DFT results

A Li–vacancy defect pair (Liᵢ–V_Si) in diamond cubic elemental silicon (Fd-3m, #227) (spin-polarized, total moment 2 μB at charge state +1 and 3 μB at charge state 0) was studied in HISS (remark: the spin is unsure; such values missed their lab check), where its energy released on relaxing charge state +1 from the equilibrium geometry of charge state 0 to its own equals 0.16 eV, its mean number of phonons emitted (Huang–Rhys factor) on relaxing in charge state +1 from the charge 0 geometry equals 8.5, its effective mode energy in charge state +1, one-dimensional +1/0 configuration coordinate equals 18 meV, its energy released on relaxing charge state 0 from the equilibrium geometry of charge state +1 to its own equals 0.17 eV, its mean number of phonons emitted (Huang–Rhys factor) on relaxing in charge state 0 from the charge +1 geometry equals 7.5 and its effective mode energy in charge state 0, one-dimensional +1/0 configuration coordinate equals 22 meV.
An O atom (bonded to 4 In; 2.96 Å from the defect) at interstitial H (charge -1; as H on metal; nearest metals In at 2.1 Å, In at 2.2 Å, In at 2.2 Å, In at 2.9 Å and Zn at 2.9 Å) in non-crystalline In–Ga–Zn oxide with [In]:[Ga]:[Zn] = 5:1:6 was studied in r2SCAN (remark: such values missed their lab check; a learned potential made the glass; usually not the lowest form at this charge), where its ¹⁷O NMR quadrupolar coupling parameter C_Q equals 3.88 MHz and its electric-field-gradient (EFG) asymmetry η equals 0.64.
Within PBEsol, the band of the Si-O stretch of OH bonded to Si (mixed with the motion of the slab's own bonds; one mode per cell) at the reacting site after the step O-HfCl3* + NH3 → O-HfCl2(NH2)* + HCl (earlier: HfCl4 binds at O-H and loses Cl as HCl) on α-cristobalite SiO₂(101) surface with 4.9 single silanol groups per nm² (simulation cell of 1.6 nm²) (remark: the product may have lower forms) is found to have a mean bond distance of the stretching bonds of 1.618 Å.
An unsupported 1.1-nm-thick nanosheet with (100) faces, made of molybdenum (Mo) (Im-3m, #229) (slab of 7 atomic layers, ordered Cl adlayer (10.1 atoms/nm²) on the top surface) was studied in PBEsol on rescaled r2SCAN geometries, where its max. site magnetic moment equals 0.00 Bohr magnetons.
Within PBEsol ΔSCF on r2SCAN+rVV10 geometries, a surface Ga atom (bonded to 3 O, and to N of the adsorbate; 1.0 Å below the adsorbate-free surface's top heavy atom) beside reacted Ta(NMe2)5 (split into C8H24N4Ta (on Ga and O) and C2H6N (on Ga)) on bare amorphous InGaZnO4 (coverage 0.86 per nm²) (remark: its lab check passed, but had no case like this; one small patch, and a learned potential made the glass; other products may be lower) is found to have a Ga 2p3/2 binding energy shift relative to the substrate peak of 0.37 eV.
Within ωB97M-V//ωB97X-D3(BJ), the gas-phase dissociative electron attachment e⁻ + SiH2Me2 → SiHMe2 + H⁻ (remark: not checked against measurements) is found to have a thermodynamic threshold (T = 0 K) of 3.25 eV.
Within BEEF-vdW on rev-vdW-DF2 geometries, an ordered monolayer of the amine C4H11N (R-NH2 → RNH2*, R = butyl) on (111) face of bare copper (molecular coverage 4.55 nm⁻², 1 per periodic cell) (remark: this kind of calculation missed its lab check; such changes were mostly too negative) is found to have a change in work function after coating (Δφ) of -2.72 eV.
Within r2SCAN+rVV10, a surface Rh atom (bonded to 9 Rh, and to C of the adsorbate; 0.1 Å above the adsorbate-free surface's top heavy atom) beside intact adsorbed HCHO on clean (111) surface of rhodium (adsorbed at a surface density of 1.01 × 10¹⁴ per cm²) is found to have a shortest Rh-Rh bond distance of 2.65 Å, a maximum Rh–Rh bond length of 2.74 Å and a length of the Rh-C bond to the adsorbed species of 2.06 Å.
The V_Ni–C complex in dinickel silicide (Ni₂Si) (Pnma, #62) (energetically preferred site on the Ni sublattice) was studied in r2SCAN+rVV10 on rescaled r2SCAN geometries (remark: not checked against measurements), where its log10 of the vacancy concentration per host atom required to trap 50% of the C at 100 °C equals -6.8, its log10 of the vacancy concentration per host atom required to trap 50% of the C at 400 °C equals -4.2 and its log10 of the vacancy concentration per host atom required to trap 50% of the C at 800 °C equals -3.0.
Within PBEsol, Ti randomly substituted for Si in titanium disilicide (TiSi₂) (Fddd, #70) (6.2 defects per 100 lattice sites, i.e. 9% of the Si sublattice) is found to have a volumetric mass density of 4.23 g/cm^3 and a relative volume difference from the pristine crystal with the same number of sites (uncertain by 0.5 percentage points or more) of 2.2 %.
near-interfacial H_i defect in an a-HfO₂/a-Al₂O₃ stack (1.9 Å from interface 2 in a-Al₂O₃, bonded to 1 O for q = +1 and to 2 Hf for q = -1, EF at the VBM of a-HfO₂, relative to H₂ molecules) was studied in HISS (remark: one site in one model; the H stays a proton, with its electrons on the stack's own atoms; not checked against measurements), where its ΔHf (q = 0) equals 1.81 eV.
Within r2SCAN on HSE06 geometries, a P atom occupying an Al lattice site in wurtzite aluminium nitride (P6₃mc, #186) (charge -3, spin 1/2, about C1 symmetry, nucleus: P with 1 N at 1.81 Å and 3 Al at 2.43 to 2.55 Å, part of the defect and with the most spin) (remark: this charge is never the stable one; the isotropic part lacks core polarization) is found to have a ³¹P Fermi contact hyperfine constant of 472 MHz and a ³¹P dipolar HFC A_dip (A∥ = A_iso + 2A_dip) of 209 MHz.
Within r2SCAN, the O₂ interstitial in amorphous In-Zn oxide with a cation ratio of In:Zn = 1:5 (at a site beside a void where it rests at charge 0 as a triplet O2 molecule, with O bonded to Zn at 2.27 Å, and O bonded to Zn at 2.34 Å, Zn at 2.50 Å, Fermi level at the conduction band minimum, against O2 gas) (remark: a learned potential made the glass; not checked against measurements, and a related check on crystals missed; without dispersion; one site in one model) is found to have a charged-state formation energy (q = 0) of 0.93 eV and a charged-state formation energy (q = -1) of 0.10 eV.
the reaction AlH(CH3)2F* + TaF4* → Ta(CH3)F4* + AlH(CH3)F* on Al-terminated Al3Ta(110) was studied in rev-vdW-DF2 (remark: this method missed its lab check), where its activation energy relative to the separately adsorbed reactants equals 1.35 eV.
N on O's site in amorphous In-Ga-Zn oxide (In:Ga:Zn = 3:2:1) (at an O site originally bonded to Ga at 1.85 Å, Ga at 1.97 Å, In at 2.25 Å, In at 2.63 Å, Fermi level at the conduction band minimum, against ½N2 and ½O2) was studied in DD-PBE0 (remark: a learned potential made the glass; not checked against measurements, and a related check on crystals missed; one site in one model), where its charged-state formation energy (q = +1) equals 6.24 eV.
The reaction Ta-N + H2O → Ta-OH + H-N of one molecule with one Ta-N bond in Ta₃N₅ in non-crystalline form (pre-reactive complex, one site selected for low ETS: d(Ta–N) = 2.06 Å, CN(attacked Ta) = 6 N, CN(leaving N) = 3 Ta, angles to the bond 103° and 119°) was studied in r2SCAN+rVV10 (remark: a learned potential made the glass; other bonds change too), where its distance between the attacked Ta and the leaving N equals 2.11 Å, its internuclear distance r between the attacked tantalum and the oxygen of the attacking molecule equals 3.23 Å, its d(O_molecule–H_transferred) equals 1.00 Å and its r(leaving N···transferred H) equals 1.84 Å.
An O atom (bonded to 2 In, 1 Ga and 1 Zn; 2.79 Å from the defect) at an O vacancy (charge 0; the missing O was bonded to 3 In and 1 Ga; nearest metals Ga at 1.5 Å, In at 1.8 Å, In at 2.3 Å, In at 2.8 Å and In at 3.8 Å) in amorphous In-Ga-Zn oxide (In:Ga:Zn = 4:1:1) was studied in LAK on r2SCAN geometries (remark: such values missed their lab check; a learned potential made the glass; the sign means little, as η is near 1), where its ¹⁷O NMR quadrupolar coupling parameter C_Q equals 2.08 MHz.
Within harmonic transition-state theory on optB88-vdW//rev-vdW-DF2, the reaction CH3NCCH2* → CH3N* + CH2C* on Ru/Si-terminated CsCl-type RuSi(110) (remark: the same calculation in rev-vdW-DF2 missed its lab check on barriers) is found to have a log10 of the forward rate coefficient in s⁻¹ at 200 °C of 4.3, a log10 of the forward rate coefficient in s⁻¹ at 300 °C of 6.0, a log10 of the forward rate coefficient in s⁻¹ at 400 °C of 7.2, a log10 of the site-normalized backward rate constant in s⁻¹ at unit coverages, 300 °C of 1.2 and a log10 of the reaction probability per incident gas molecule at 300 °C of 0.0.
Within transition-state theory with Eckart tunneling on r2SCAN-D4//ωB97X-D3(BJ), the gas-phase reaction MoCl5 + Si(CH3)(OSiH3)3 → Mo(CH3)Cl4 + SiCl(OSiH3)3 (second reactant: a molecular model of a methyl; surface modeled: a low-k organosilicate) (remark: not checked against measurements) is found to have a log10 k_HPL at 100 °C (k in cm³/molecule/s) of -39.0, a log10 k_HPL at 200 °C (k in cm³/molecule/s) of -34.3, a log10 k_HPL at 300 °C (k in cm³/molecule/s) of -31.3 and a log10 k_HPL at 400 °C (k in cm³/molecule/s) of -29.1.
Within harmonic transition-state theory on rev-vdW-DF2, the reaction Al(N(CH3)2)F2* → Al(N(CH3)2)F* + F* on Al/Co-terminated CoAl(110) (remark: this method missed its lab check on barriers; no saddle was found on the path) is found to have a log10 of the forward rate coefficient in s⁻¹ at 200 °C of 6.8, a log10 of the forward rate coefficient in s⁻¹ at 300 °C of 8.2, a log10 of the forward rate coefficient in s⁻¹ at 400 °C of 9.1, a log10 of the site-normalized backward rate constant in s⁻¹ at unit coverages, 300 °C of 12.6 and a log10 of the reaction probability per incident gas molecule at 300 °C of 0.0.
the dissociation of adsorbed SiCl₃CH₃ into adsorbed SiCl₂CH₃ and Cl on Ir(111) was studied in optB88-vdW//rev-vdW-DF2 (remark: not checked against measurements), where its reaction energy E_rxn, non-interacting separate adsorbates equals -1.22 eV.
Within ωB97M-V//ωB97X-D3(BJ), the gas-phase reaction C₂HF₃⁻ → C₂F₃⁻ + H (parent molecule: trifluoroethylene) (remark: not checked against measurements; the ion is at best metastable) is found to have a ΔE of dissociation at 0 K of 2.02 eV.
the gas-phase reaction TiCl3(OSiH3) → TiCl2(OSiH3) + Cl was studied in a collision-limit estimate on PBE0-D3(BJ) (remark: not checked against measurements), where its maximum possible log10 k∞ at 200 °C, k∞ in s⁻¹ equals -24.1, its maximum possible log10 k∞ at 300 °C, k∞ in s⁻¹ equals -16.7 and its maximum possible log10 k∞ at 400 °C, k∞ in s⁻¹ equals -11.6.
Within PBEsol, polar orthorhombic (Pca21) Hf0.5Zr0.5O2 with Sc on 6.25% of the cation sites and compensating vacancies on 1.56% of the O sites ((111) film at +2% biaxial strain, one quasi-random Hf15Zr15Sc2O63 cell, uniform polarization reversal through the tetragonal structure) (remark: the same calculation in r2SCAN+rVV10 missed its lab check; real films switch at far lower fields) is found to have an intrinsic coercive field for forward switching, from the steepest slope of the energy path of 7.9 MV/cm and a backward intrinsic coercive field (maximum-slope estimate from the switching path) of 8.0 MV/cm.